Computed values

r2SCAN+rVV10 predicts that a CsAu2(110) slab (Pmma) has a surface energy per unit area of 0.49 J/m2. r2SCAN meta-GGA predicts that a Mg6B2N(0001) slab (P-6m2) has a surface energy per unit area of 0.57 J/m2. r2SCAN+rVV10 predicts that the (110) surface of TeSeO4 (P42/n) has a surface energy per unit area of 0.45 J/m2. r2SCAN+U gives an YCrTeO6(10-10) slab (P-31c) a surface energy per unit area of 1.49 J/m2. r2SCAN meta-GGA predicts that a NbW3(12-38) slab (R-3m) has a surface energy per unit area of 3.50 J/m2. r2SCAN+rVV10 gives a Zn3Te2Se(13-3) slab (Cc) a surface energy per unit area of 0.46 J/m2. r2SCAN meta-GGA gives a Mg5Ag2P4(112) slab (I-42m) a surface energy per unit area of 0.67 J/m2. r2SCAN meta-GGA gives an Y2NiRh(331) slab (Fm-3m) (spin polarisation off) a surface energy per unit area of 1.31 J/m2. r2SCAN meta-GGA gives a Ti2TaGaH(111) slab (P4/mmm) a surface energy per unit area of 1.88 J/m2. r2SCAN meta-GGA gives a Pb2TeF2(102) slab (I4/mmm) a surface energy per unit area of 0.25 J/m2. r2SCAN+rVV10 gives a K2PdPoSe(013) slab (Imm2) (remark: may be polar) a surface energy per unit area of 0.47 J/m2. r2SCAN meta-GGA predicts that a WSi12As6(0001) slab (R-3) has a surface energy per unit area of 0.35 J/m2. r2SCAN meta-GGA predicts that a Sr6La2Al4O15(100) slab (C2) (remark: perhaps lowered by a distortion) has a surface energy per unit area of 1.03 J/m2. r2SCAN meta-GGA predicts that a Be2GeO4(010) slab (Pc) has a surface energy per unit area of 0.93 J/m2. r2SCAN meta-GGA predicts that an AlB2-type niobium diboride(10-11) slab has a surface energy per unit area of 1.81 J/m2. r2SCAN+rVV10 predicts that a TiRuAs(11-21) slab (P-62m) has a surface energy per unit area of 1.61 J/m2. r2SCAN+rVV10 predicts that a Ca2Ta2O6F(211) slab (Fd-3m) (remark: perhaps lowered by a distortion) has a surface energy per unit area of 1.16 J/m2. r2SCAN+rVV10 gives the (101) surface of Ba2AuP (I41/amd) a surface energy per unit area of 0.49 J/m2. r2SCAN+U+rVV10 predicts that the (021) surface of Rb2WOF6 (Cm) has a surface energy per unit area of 0.19 J/m2. r2SCAN meta-GGA predicts that the (110) face of frohbergite (iron ditelluride) (spin polarisation off) has a surface energy per unit area of 1.02 J/m2. r2SCAN meta-GGA gives the (100) surface of Pd4ZnAl3 (I4/mmm) a surface energy per unit area of 1.36 J/m2. GGA-PBEsol predicts that the (21-32) surface of BaBe5 (P6/mmm) has a surface energy per unit area of 0.37 J/m2. r2SCAN meta-GGA predicts that a chalcopyrite magnesium silicon diphosphide(102) slab has a surface energy per unit area of 0.91 J/m2. r2SCAN+rVV10 predicts that the (0001) surface of SiAsH (R3m) has a surface energy per unit area of 0.12 J/m2.